Computed values

HISS predicts that CNb2Ti (space group P63/mmc, #194) has a theoretical band gap of 0.00 eV.
EV93 predicts that a (110) thin film of PtRh8 (slab thickness ca. 11 Å, Miller indices {100} referred to the underlying cubic lattice) has a theoretical band gap of 0.00 eV.